Computed values

Task: estimate the PBE result for ZnPd<sub>2</sub>Tb (#225).
Answer: density 9.92 g/cm3, energy relative to the most stable decomposition products 80 meV atom⁻¹ and density of states at the Fermi level 0.53 per eV per atom

Q: What does r2SCAN+rVV10 give for Al(OH)F2·H2O (P-1)?
A: The density is 2.47 g/cm3, the energy relative to the most stable decomposition products is 58 meV atom⁻¹ and the crystal binding energy relative to isolated atoms is 4.50 eV per atom.

Q: What does r2SCAN+rVV10 give for WOsLiO<sub>6</sub> (#14)?
A: The density is 8.51 g/cm3, the energy relative to the most stable decomposition products is 51 meV atom⁻¹ and the crystal binding energy relative to isolated atoms is 5.82 eV per atom.

Task: estimate the r2SCAN result for rutile-type SiO<sub>2</sub>.
Answer: density 4.27 g/cm3, energy relative to the most stable decomposition products 143 meV atom⁻¹ and crystal binding energy relative to isolated atoms 6.33 eV per atom
Experiment gives it a density of 4.287 g/cm³ (stishovite, X-ray density) and a cohesive energy of 1809.7 kJ/mol (stishovite, 298 K, enthalpy of atomisation from thermochemical data).

Q: What does r2SCAN+rVV10 give for MoSeBr3 (C2/m)?
A: The density is 5.22 g/cm3 and the crystal binding energy relative to isolated atoms is 3.23 eV per atom.

Q: What does r2SCAN give for filled skutterudite Ru<sub>4</sub>BaSb<sub>12</sub> (spin-unpolarized)?
A: The density is 8.06 g/cm3, the crystal binding energy relative to isolated atoms is 3.79 eV per atom and the density of states at the Fermi level is 0.377 per eV per atom.

Task: estimate the PBE result for Be<sub>2</sub>IrOs (#225).
Answer: density 15.13 g/cm3, energy relative to the most stable decomposition products 116 meV atom⁻¹, crystal binding energy relative to isolated atoms 6.06 eV per atom and density of states at the Fermi level 0.71 per eV per atom

Q: What does r2SCAN+U give for NiY<sub>2</sub>BaO<sub>5</sub> (#71)?
A: The density is 6.11 g/cm3 and the energy relative to the most stable decomposition products is 9 meV atom⁻¹.